Q: What does transition-state theory on rev-vdW-DF2//r2SCAN+rVV10 give for the reaction Mo(cht)(CO)3 → Mo(cht)(CO)2* + CO (Mo(cht)(CO)3 = tricarbonyl(cycloheptatriene)molybdenum) on methylated amorphous SiO2 with 2.8 Si-CH3/nm² and 1.4 OH/nm² (model of SiOCH) (1.45 nm² cell, gas at 10 Pa) (remark: this method missed its lab check on sticking probabilities; one patch of a glass that a learned potential made; the slab may have a lower form; with estimated vibrations)?
A: The activation energy of the reaction from the adsorbed state, from the local Arrhenius slope at 250 °C is 1.73 eV, the log10 of the first-order rate constant for reaction of the adsorbed species, in s⁻¹, at 250 °C is -3.5, the lg(k_rev/s⁻¹), T = 250 °C is 11.7 and the log10 of the probability of reaction per gas-surface collision at 250 °C is -16.1.